{"formula": "monoclinic Ga4Ge2Hf3O16", "sg": "No. 12", "xc": "DFT-r2SCAN", "bulk modulus K [GPa]": 200}
{"formula": "AgCu2TaS4", "sg": "P-42m", "xc": "DFT-HSE06", "computed direct gap Eg^dir [eV]": 3.32}
{"formula": "rhombohedral CrO12Sm6", "sg": "No. 148", "case": "temperature: 300", "xc": "Boltzmann equation in r2SCAN", "mode-averaged phonon linewidth normalized by frequency at room temperature with the r2SCAN meta-GGA [%]": 39.0}
{"formula": "orthorhombic Ni6Sb5Sm3", "sg": "No. 59", "xc": "r2SCAN+rVV10", "remark": "4f moments left out", "total magnetic moment per atom [μB per atom]": 0.0}
{"formula": "trigonal Cd2Li4P2Se", "sg": "No. 164", "xc": "r2SCAN+D4", "total magnetic moment per atom [μB per atom]": 0.0}
{"formula": "monoclinic LiMo3N4", "sg": "No. 7", "xc": "DFT-r2SCAN", "enthalpy of formation [eV atom⁻¹]": -0.7}
{"formula": "hexagonal AcN", "sg": "No. 186", "xc": "DFT-r2SCAN", "highest piezoelectric coupling k² for thickness-longitudinal vibration [%]": 14.7, "d33,max [pC/N]": 53.3, "e33,max [C/m2]": 1.39, "max. clamped-film piezoelectric constant e31,f [C/m2]": 1.44, "maximum piezoelectric voltage constant g33 [mV m/N]": 236.8, "max. harvester FoM e31,f²/ε [GPa]": 12.3}
{"formula": "trigonal AgIn3La6Se14", "sg": "No. 143", "xc": "DFT-r2SCAN", "enthalpy of formation [eV atom⁻¹]": -1.7}
{"formula": "VO", "sg": "Pmmn", "case": "temperature: 300, grain: 20", "xc": "DFT-r2SCAN", "Γ_4ph/Γ_total of heat-carrying phonons at room temperature (r2SCAN, BTE) [%]": 5.9, "thermal-conductivity-weighted median phonon mean free path at room temperature from r2SCAN BTE calculations [nm]": 53.9}
{"formula": "orthorhombic Au10CaK", "sg": "No. 47", "xc": "DFT-r2SCAN", "total magnetic moment per atom [μB per atom]": 0.0}
{"formula": "rhombohedral ordered MgTe0.25Se0.75", "sg": "No. 160", "xc": "r2SCAN+rVV10", "rigidity modulus [GPa]": 16, "modulus of elasticity in tension [GPa]": 43}
{"formula": "monoclinic BBaF3O", "sg": "No. 14", "xc": "rev-vdW-DF2", "enthalpy of formation [eV atom⁻¹]": -3.4}
{"formula": "monoclinic Ge5P6", "sg": "No. 12", "case": "temperature: 300", "xc": "Boltzmann equation in the hybrid HSE06", "HSE06-BTE ⟨κl⟩ at room temperature [W/mK]": 21.10, "lattice thermal conductivity along the least conductive direction at room temperature (BTE, HSE06) [W/mK]": 1.91, "ratio of maximum to minimum directional lattice thermal conductivity at room temperature from the Boltzmann transport equation with HSE06": 25.96, "mean frequency-normalised phonon linewidth at room temperature from HSE06 Boltzmann transport [%]": 0.32, "κC/(κP + κC) at room temperature (phonon BTE, HSE06) [%]": 0.44}
{"formula": "monoclinic As7GeSi8", "sg": "No. 10", "case": "temperature: 300", "xc": "Boltzmann equation in the hybrid HSE06", "HSE06-BTE ⟨κl⟩ at room temperature [W/mK]": 24.24, "lattice thermal conductivity along the least conductive direction at room temperature (BTE, HSE06) [W/mK]": 2.43, "ratio of maximum to minimum directional lattice thermal conductivity at room temperature from the Boltzmann transport equation with HSE06": 21.03, "mean frequency-normalised phonon linewidth at room temperature from HSE06 Boltzmann transport [%]": 0.34, "κC/(κP + κC) at room temperature (phonon BTE, HSE06) [%]": 0.46}
{"formula": "monoclinic B2HfIr2", "sg": "No. 9", "xc": "Meep, on r2SCAN with the gap of HSE06", "dense-line contrast of the mask [%]": 95.8, "mask's best-focus shift between two pitches [nm]": 5.6}
{"formula": "hexagonal FMg2N2V", "sg": "No. 194", "xc": "DFT-r2SCAN", "bulk modulus K [GPa]": 135}
{"formula": "Sc3Si5", "sg": "P-62m", "xc": "DFT-r2SCAN", "bulk modulus K [GPa]": 102}
{"formula": "trigonal Be31O32Zn", "sg": "No. 156", "xc": "DFT-HSE06", "computed VBM–CBM gap [eV]": 8.1}
{"formula": "rhombohedral AgIn3Te5", "sg": "No. 146", "xc": "r2SCAN+rVV10", "D_calc [g/cm³]": 5.87, "E_hull (compound itself excluded from the hull) [meV per atom]": 32, "cohesion energy [eV atom⁻¹]": 2.98}
{"formula": "trigonal NO5Sc6", "sg": "No. 164", "xc": "DFT-r2SCAN", "total magnetic moment per atom [μB per atom]": 0.0}
{"formula": "AsSe2", "sg": "P-3m1", "xc": "rev-vdW-DF2", "D_calc [g/cm³]": 5.66, "E_hull (compound itself excluded from the hull) [meV per atom]": 95, "density of states at the Fermi level [per eV per atom]": 0.67}
{"formula": "Lu4C3", "sg": "I-43d", "xc": "r2SCAN+rVV10", "V/N [Å³ per atom]": 15}
{"formula": "monoclinic Ba2O4Ti", "sg": "No. 14", "xc": "r2SCAN+U", "computed direct gap Eg^dir [eV]": 4.90}
{"formula": "orthorhombic ordered GeAs1.5P0.5", "sg": "No. 25", "case": "temperature: 300", "xc": "Boltzmann equation in PET-MAD, on a structure that the potential relaxed and DFT didn't", "fractional contribution of the wave-like channel to κph at room temperature from the BTE using a machine-learning potential (MLP) [%]": 1.70, "τ_4ph⁻¹/τ_tot⁻¹ for heat-carrying phonons at room temperature (machine-learned potential, Boltzmann equation) [%]": 8.8, "phonon MFP at 50% of cumulative κL at room temperature from the Boltzmann transport equation with an MLIP [nm]": 105.4, "aa component of the lattice thermal conductivity tensor at room temperature (phonon Boltzmann equation, ML interatomic potential) [W/mK]": 8.54, "κL along b at room temperature (BTE, MLIP) [W/mK]": 11.13, "κph ∥ c (300 K, BTE, ML potential) [W/mK]": 0.93}
{"formula": "orthorhombic Ba2Os3Si5", "sg": "No. 72", "case": "(010)-oriented surface", "xc": "DFT-r2SCAN", "surface energy per unit area [J m-2]": 0.5}
{"formula": "AlAsO4", "sg": "Cmmm", "case": "temperature: 300", "xc": "DFT-HSE06", "κL along the highest-κL direction (BTE, HSE06, 300 K) [W/mK]": 70.36, "mean phonon thermal conductivity κph at room temperature for isotopically pure material (Boltzmann transport, HSE06) [W/mK]": 51.18, "fraction of the scattering of heat-carrying phonons arising from four-phonon (4ph) processes in an HSE06 Boltzmann transport calculation at room temperature [%]": 4.2, "HSE06 BTE mean free path Λ50 at 50% thermal conductivity accumulation at room temperature [nm]": 76.5, "HSE06 lattice thermal conductivity in the a direction at room temperature from the phonon BTE [W/mK]": 55.73, "HSE06 phonon thermal conductivity in the b direction at room temperature from Boltzmann transport theory [W/mK]": 27.15}
{"formula": "rhombohedral BCoO3", "sg": "No. 167", "xc": "DFT-r2SCAN", "D_calc [g/cm³]": 5.01, "E_hull (compound itself excluded from the hull) [meV per atom]": 42, "cohesion energy [eV atom⁻¹]": 5.78}
{"formula": "monoclinic CaCoN2Sr", "sg": "No. 12", "xc": "DFT-r2SCAN", "highest magnetic moment on any atom [μ_B]": 1.63, "saturation magnetisation μ_0M_s [T]": 0.00, "energy by which FM order is favored over the best competing order [meV per magnetic atom]": -177}
{"formula": "Li2PdCuH6", "sg": "Fm-3m", "case": "spin-orbit: if heavy", "xc": "anisotropic Eliashberg theory in r2SCAN", "anisotropic Eliashberg Tc (r2SCAN, with any spin-orbit correction) [K]": 29.6}
{"formula": "trigonal Al2CaGa2N10Ti5", "sg": "No. 156", "case": "(01-12)-oriented surface", "xc": "DFT-r2SCAN", "surface energy per unit area [J m-2]": 2.0}
{"formula": "cubic Ir2Se4Zn", "sg": "No. 227", "xc": "DFT-HSE06", "computed VBM–CBM gap [eV]": 1.6}
{"formula": "rhombohedral CoNi3P8", "sg": "No. 148", "xc": "isotropic Eliashberg theory in PBEsol", "Tc (isotropic Migdal–Eliashberg) [K]": 1.0}